Calculated properties

* Ba3SnTi2O9 [P4/mmm]: HSE06 calculated smallest direct gap 3.276 eV
* beta-stannous fluoride, under uniaxial strain of +2% in the [100] direction: HSE06@PBE calculated smallest direct gap 4.854 eV